Calculated properties

clean (100) facet of the cubic polymorph of TaN (distorted structure), surface Ta atom (bonded to 5 N, and to Si of the adsorbate; 0.6 Å below the adsorbate-free surface's top heavy atom) beside reacted SiMe3Cl (split into C3H9Si (on Ta) and Cl (on Ta)), 0.65 nm⁻² coverage / r2SCAN ΔSCF on r2SCAN+rVV10 geometries (remark: its lab check passed, but had no case like this; the thin slab distorts; the surface is metastable, as it has a lower form; the slab is probably too thin, so it may be 0.4 eV off; its calibration, in a metal, may not carry over; other products may be lower) / core-level Ta 4f7/2 binding energy (from the Fermi level, calibrated to one measured line) 23.69 eV